FeCo₂PdB₄ [P1̄, no. 2]
functional: PET-OMat-S (machine-learned potential)
vt (polycrystal): 3.672 km/s
ΘD (elastic): 600.4 K

Mn₃Rh₂Pt [P3̄m1, no. 164]
functional: DFT-PBEsol
vt (polycrystal): 2.802 km/s
ΘD (elastic): 389.0 K

In₄Ga₃BSb₈ [P3m1, no. 156]
functional: PET-OMAD-S (machine-learned potential)
vt (polycrystal): 1.927 km/s
ΘD (elastic): 206.5 K

Ba₄SrCa₃Bi₄ [I4̄2m, no. 121]
functional: PET-OMat-S (machine-learned potential)
vt (polycrystal): 1.525 km/s
ΘD (elastic): 146.2 K

La2Y2Zn3Ga [R3m]
functional: DFT-HSE06
vt (polycrystal): 2.408 km/s
ΘD (elastic): 271.3 K

Ca4LaY3Ir4Zn4 [C2]
functional: SevenNet-l3i5 (machine-learned potential)
vt (polycrystal): 1.728 km/s
ΘD (elastic): 201.2 K

TaTiNb16 [C2/m]
functional: PET-MAD-S 1.6 (machine-learned potential)
vt (polycrystal): 1.142 km/s
ΘD (elastic): 147.4 K

La₆SeSO₆ [R3, no. 146]
functional: SevenNet-0 (machine-learned potential)
vt (polycrystal): 2.292 km/s
ΘD (elastic): 271.4 K

Mg₂Cd₂Te₃Se [C2, no. 5]
functional: DFT-HSE06
vt (polycrystal): 1.774 km/s
ΘD (elastic): 185.5 K

Ca₂Nb₂SnGe [Cmcm, no. 63]
functional: PET-MAD-S 1.6 (machine-learned potential)
vt (polycrystal): 2.665 km/s
ΘD (elastic): 307.4 K

In₃Al₃N₅As [Cm, no. 8]
functional: PET-OMat-S (machine-learned potential)
vt (polycrystal): 3.097 km/s
ΘD (elastic): 418.7 K

CoPt₂Cu₂ [R3̄m, no. 166]
functional: DFT-PBEsol
vt (polycrystal): 2.537 km/s
ΘD (elastic): 360.0 K